| formula | symmetry | system | functional | remark | result |
|---|---|---|---|---|---|
| Hf2CN | R-3m | neutral C vacancy, 28-atom cell, from the pure elements | MACE-MPA-0 (machine-learned potential) | - | defect formation energy 2.15 eV |
| GeSi3O8 | C2/m | N substituting for O (site 2 of 3), 6.25% N | DFT-PBEsol | - | lattice constant a 8.512 Å; lattice constant b 5.492 Å; lattice constant c 4.263 Å; mean distance from the doped site to its 3 nearest neighbours 1.834 Å; change in volume per atom 0.807 % |
| ZrHfC2 | P-6m2 | - | DFT-PBEsol | - | lattice constant a 3.329 Å; lattice constant c 5.185 Å; density 9.799 g/cm³; mean distance to the nearest neighbour 2.312 Å; shortest distance between two atoms 2.305 Å |
| SnCdPAs | R3m | - | optB88-vdW | - | density of states within about 0.2 eV of the Fermi level 0.256 states/eV per atom; mean Fermi velocity 3.515 10⁵ m/s |
| NbTa5N6 | Pm | - | DFT-r2SCAN | - | density of states within about 0.4 eV of the Fermi level 0.102 states/eV per atom |
| Na3As-type Rb3As | P63/mmc | (0001) surface, 5.4 Å film | DFT (LDA) | doubtful: the gap is so narrow that the bands may be crossed or inverted | computed smallest direct gap 0.244 eV |
| Sn2Ge2C(010) slab | Cm | 7.9 Å thick | DFT-r2SCAN | - | computed smallest direct gap 0.292 eV |
| Pb2ZrTiO6 | P4mm | N substituting for O (next to 1 Ti), 16.7% N | DFT-PBEsol | - | net spin moment of the cell 1 μB |